Task: estimate the HISS result for a thin film exposing the (001) face of FeCoNi (approximately 11 Å thick, indexed in the ordered unit cell, with Al on the outermost Fe sites).
Answer: largest spin moment on one atom 3.253 μB

Q: What does DFT-HSE06 give for the (11-20) surface of MnFePdNi (space group P3m1) (7.7 Å film) (remark: doubtful)?
A: The work function is 4.09 eV.

Q: What does MGGAC give for Si substituting for Ga (next to 3 As and 1 P) in Ga3Al3P2As4 (space group Pmm2) (1 in 6)?
A: The calculated widest gap near the Fermi level is 1.970 eV and the calculated gap between filled and empty levels is 0.000 eV.

Q: What does PET-OMat-S (machine-learned potential) give for ScZrRuCo (space group F-43m, no. 216)?
A: The formation energy is -0.50 eV/atom.

Q: What does PET-OMat-S (machine-learned potential) give for the neutral point defect Pt_Cu in Ba3Pt7Cu2 (space group R-3m, no. 166) (36 atoms per supercell, pure elements as reference)?
A: The formation energy is -0.14 eV.

Q: What does DFT (LDA) give for ordered CdS0.25Se0.75(010) surface (space group C2/m, no. 12) (slab thickness = 5.9 Å)?
A: The density of states within about 0.2 eV of the Fermi level is 0.410 states/eV per atom.

Q: What does DFT-HSE06 give for Pt substituting for Au in AuNiSb (space group F-43m) (1 in 8)?
A: The substitution energy is -0.45 eV.

Task: estimate the EAM (force field) result for ZrCoPt2 (space group I4/mmm, no. 139).
Answer: bulk modulus 180 GPa